Computed values

[DFT-r2SCAN] PbSi₃CGe₃ in Pmm2, +3.6% biaxial strain in (100), no Poisson relaxation: theoretical band gap = 0.0 eV
[WC] Al₄NPAs₂ in P-4m2: theoretical band gap = 0.7 eV
[DFT-PBEsol] Ru₂CoAl₄ in R-3m, +1% strain applied along the [11-20] axis: theoretical band gap = 0.0 eV
[DFT-HSE06] ordered CdS₀.₅Se₀.₅ in P-4m2, biaxially strained by +1.5% in the (110) plane: theoretical band gap = 1.7 eV
[DFT-HSE06] TaNb₂Au₆Ga₃ in Cmmm: theoretical band gap = 0.0 eV
[DFT-r2SCAN] TiSiO₄ in C222₁: theoretical band gap = 4.6 eV
[evGW0@r²SCAN] ordered Mg₀.₅Zn₀.₅Se in R3m, -3.6% biaxial strain in (0001), no Poisson relaxation: theoretical band gap = 3.6 eV
[WC] Sr2HfO4 in Pbam: theoretical band gap = 3.4 eV
[DFT-HSE06] Ta₂TiMoP₄ in Pmm2: theoretical band gap = 0.0 eV
[r²SCAN+D3(BJ)-ATM+SOC] CaMgAgAuZn in C222₁: theoretical band gap = 0.0 eV
[PBEsol+DMFT] CuTiP2 in P4/nmm, on the lattice of CuZrP2: theoretical band gap = 0.0 eV
[DFT-HSE06] ordered KBr₀.₂I₀.₈ in I4/mmm: theoretical band gap = 4.9 eV